First-principles data

| crystal | theory | remark | energy of reaction with all species adsorbed separately [eV] |
|---|---|---|---|
| dissociation step *CHCC(C)CC → *CCCC + *CHC on the (10-11) facet of Ru | optB88-vdW//rev-vdW-DF2 | not checked against measurements | -0.25 |
| SiF* → F* + Si* on Mo(110) | r2SCAN+rVV10//rev-vdW-DF2 | not checked against measurements | 0.17 |